RPA@PBEsol//r2SCAN+rVV10 run on AlMe3 adsorbed on α-cristobalite SiO2(101) with 4.9 F per nm², coverage 0.61 per nm², intact (remark: not checked against measurements; counts from the monomer, though the vapour can be largely dimers) finished: adsorption energy (negative if bound) = -0.34 eV